DFT results

Compound & Symmetry & Case & Functional & Remark & Result & expt. \\
\hline
trigonal In$_{2}$Ga$_{2}$SSe$_{3}$ & P3m1 & - & PBE+D3(BJ) & - & lattice constant a 3.852 Å; c-axis lattice parameter 16.17 Å & - \\
InGaAlAs3 & P3m1 & - & DFT-r2SCAN & - & lattice constant a 4.110 Å; c-axis lattice parameter 10.11 Å; volumetric mass density 4.901 g/cm³; average nearest-neighbor distance 2.482 Å; shortest interatomic distance 2.442 Å & - \\
rhombohedral NaScF$_{4}$ (sodium scandium tetrafluoride) & R-3m & - & DFT-PBE & - & lattice constant a 3.775 Å; c-axis lattice parameter 18.48 Å; volumetric mass density 3.145 g/cm³; average nearest-neighbor distance 2.151 Å; average distance d$_{avg}$ from Na to the 8 nearest atoms 2.475 Å & - \\
monoclinic GaAlO$_{3}$ & Cm & point defect Ge$_{\mathrm{Al}}$ (6-fold site), 1 in 6 & DFT-PBEsol & - & lattice constant a 12.19 Å; lattice parameter b 3.010 Å; c-axis lattice parameter 5.767 Å; mean distance between the dopant and its 6 nearest neighbours 2.043 Å; lattice volume change on a per-atom basis 2.723 % & - \\
monoclinic TaPO & P2$_{1}$/c & - & DFT-PBE & - & lattice constant a 5.953 Å; lattice parameter b 5.676 Å; c-axis lattice parameter 5.220 Å; volumetric mass density 8.684 g/cm³; average nearest-neighbor distance 2.181 Å; lattice parameter β (conventional cell) 98.72 degrees & - \\
cubic Be$_{4}$ReGa & F-43m & point defect Li$_{\mathrm{Ga}}$, 1 in 8 & DFT-PBEsol & - & lattice constant a 6.165 Å; mean distance between the dopant and its 16 nearest neighbours 2.591 Å; lattice volume change on a per-atom basis -0.282 % & - \\
monoclinic HfTiGe$_{2}$Te$_{8}$ & Cm & - & rVV10 & - & lattice constant a 16.18 Å; lattice parameter b 4.018 Å; c-axis lattice parameter 11.10 Å; volumetric mass density 6.411 g/cm³; average nearest-neighbor distance 2.772 Å; lattice parameter β (conventional cell) 90.43 degrees & - \\
monoclinic SnGeS$_{2}$ & P2$_{1}$/m & - & rev-vdW-DF2 & - & lattice constant a 4.305 Å; lattice parameter b 3.857 Å; c-axis lattice parameter 11.02 Å; volumetric mass density 4.636 g/cm³; average nearest-neighbor distance 2.520 Å; lattice parameter β (conventional cell) 90.32 degrees & - \\
Ta2WSi6 & C222 & Sn substituting for Si (next to 9 Si, 2 Ta and 3 W), 4.17% Sn & DFT-r2SCAN & - & lattice constant a 4.735 Å; lattice parameter b 8.299 Å; c-axis lattice parameter 6.563 Å; mean distance between the dopant and its 14 nearest neighbours 2.898 Å; lattice volume change on a per-atom basis 1.870 % & - \\
In3AlN4 & C2/m & - & DFT-PBEsol & - & lattice constant a 10.10 Å; lattice parameter b 4.541 Å; c-axis lattice parameter 9.012 Å; volumetric mass density 7.695 g/cm³; average nearest-neighbor distance 2.157 Å; lattice parameter β (conventional cell) 116.8 degrees & - \\
BiBr$_{3}$ (bismuth bromide) & - & free-standing 2D crystal & DFT-r2SCAN & - & lattice constant a 7.263 Å; average nearest-neighbor distance 2.884 Å; out-of-plane distance between the outermost atoms 3.328 Å; average distance d$_{avg}$ from Br to the 2 nearest atoms 2.884 Å & - \\
orthorhombic ScTaB$_{4}$ & Pmmm & point defect Hf$_{\mathrm{Sc}}$, 1 in 4 & DFT-PBE & - & lattice constant a 3.103 Å; lattice parameter b 3.399 Å; c-axis lattice parameter 5.386 Å; mean distance between the dopant and its 12 nearest neighbours 2.480 Å; lattice volume change on a per-atom basis 0.258 % & - \\
monoclinic Rb$_{3}$CuO$_{2}$ & P2$_{1}$/c & point defect Ba$_{\mathrm{Rb}}$ (site 2 of 3), 1 in 12 & DFT-PBEsol & - & lattice constant a 6.877 Å; lattice parameter b 9.553 Å; c-axis lattice parameter 9.598 Å; mean distance between the dopant and its 3 nearest neighbours 2.612 Å; lattice volume change on a per-atom basis 3.371 % & - \\
monoclinic Hf$_{2}$CN & C2/m & - & DFT-PBE & - & lattice constant a 16.62 Å; lattice parameter b 3.203 Å; c-axis lattice parameter 5.513 Å & - \\
monoclinic Ga$_{2}$Al$_{3}$As$_{5}$ & Cm & point defect Ge$_{\mathrm{Ga}}$ (site 1 of 2), 1 in 6 & DFT-r2SCAN & doubtful & lattice constant a 6.988 Å; c-axis lattice parameter 16.52 Å & - \\
hexagonal Mn$_{3}$Ga & P6$_{3}$/mmc & - & DFT (LDA) & - & lattice constant a 5.003 Å; c-axis lattice parameter 4.049 Å; volumetric mass density 8.877 g/cm³; average nearest-neighbor distance 2.433 Å; shortest interatomic distance 2.410 Å & Mn3Ga (tetragonal, I4/mmm): density = 7184 kg/m³, or 7.184 g/cm³ (300 K, from X-ray cell) \\
monoclinic HfSi$_{2}$N$_{4}$ & Pm & point defect Ga$_{\mathrm{Si}}$ (site 4 of 4), 25% Ga & DFT (LDA) & - & lattice constant a 7.688 Å; lattice parameter b 3.046 Å; c-axis lattice parameter 7.671 Å; mean distance between the dopant and its 4 nearest neighbours 1.918 Å; lattice volume change on a per-atom basis 2.344 % & - \\
galena (lead(II) sulfide) & Fm-3m & point defect Cl$_{\mathrm{S}}$, 1 in 16 & DFT-PBE & - & lattice constant a 6.025 Å; mean distance between the dopant and its 6 nearest neighbours 3.138 Å; lattice volume change on a per-atom basis 0.847 % & - \\
orthorhombic MgZn$_{3}$O$_{4}$ & Amm2 & - & DFT-PBE & - & lattice constant a 3.294 Å; lattice parameter b 7.929 Å; c-axis lattice parameter 7.903 Å; volumetric mass density 4.576 g/cm³; average nearest-neighbor distance 1.970 Å; average distance d$_{avg}$ from Mg to the 4 nearest atoms 1.986 Å & - \\
Co3PtSi4 & R3 & Ni substituting for Si (next to 6 Co, 1 Pt and 6 Si), 25% Ni & DFT-PBEsol & - & lattice constant a 6.231 Å; c-axis lattice parameter 8.156 Å; mean distance between the dopant and its 13 nearest neighbours 2.586 Å; lattice volume change on a per-atom basis -0.309 % & - \\
orthorhombic CoNiGeSi & Pmc2$_{1}$ & - & DFT (LDA) & - & lattice constant a 3.219 Å; lattice parameter b 5.742 Å; c-axis lattice parameter 5.192 Å; volumetric mass density 7.555 g/cm³; average nearest-neighbor distance 2.263 Å; shortest interatomic distance 2.231 Å & - \\
L12 TiCo$_{3}$ & - & point defect Mo$_{\mathrm{Ti}}$, 1 in 8 & DFT-PBEsol & - & lattice constant a 3.523 Å; mean distance between the dopant and its 12 nearest neighbours 2.484 Å; lattice volume change on a per-atom basis -1.633 % & - \\
anatase (titanium dioxide) & - & - & DFT-PBEsol & - & lattice constant a 3.773 Å; c-axis lattice parameter 9.564 Å & a = 3.782, c = 9.502 Å (anatase) \\
rhombohedral ScInO$_{3}$ & R3c & - & DFT-PBEsol & - & lattice constant a 5.397 Å; c-axis lattice parameter 14.40 Å; volumetric mass density 5.701 g/cm³; average nearest-neighbor distance 2.070 Å; shortest interatomic distance 2.057 Å & - \\